Calculated properties

formula  space group  method  remark  result
orthorhombic CoNi2  Cmcm  r2SCAN  -  elastic shear modulus 96 GPa; modulus of elasticity in tension 251 GPa
R-3m RbHoSe2(0001) on F-43m GaAs(111)B  -  r2SCAN+rVV10  -  work of separation per unit area 0.599 J/m²; d_min (film–substrate) 3.42 Å; interfacial dipole -3.37 eV
Li2Se(110)/LiAlGe(110)  -  r2SCAN+rVV10 with HSE06 band edges  -  VBM of the film relative to the substrate -2.94 eV; CBM of the film relative to the substrate 0.412 eV
InP(110) with a KZnF3(110) overlayer  -  r2SCAN+rVV10  -  work of separation per unit area 0.876 J/m²; d_min (film–substrate) 2.21 Å; interfacial dipole 0.202 eV
AlB2-type YSi2(11-20) with a SrTl(110) overlayer  -  r2SCAN+rVV10  -  work of separation per unit area 1.11 J/m²; d_min (film–substrate) 2.80 Å; contact potential V_c -0.551 eV
Cr(110) on SrO(001) (rock salt structure)  -  r2SCAN+rVV10  -  metal–substrate distance 2.72 Å
Ba2ZrO4(001) with a RhSi(100) overlayer  -  r2SCAN+rVV10  this method failed a lab check: work of separation  work of separation per unit area 1.00 J/m²
Pd(111) with a Sb(0001) overlayer  -  r2SCAN+rVV10  -  work of separation per unit area 2.25 J/m²; d_min (film–substrate) 2.48 Å; contact potential V_c -1.27 eV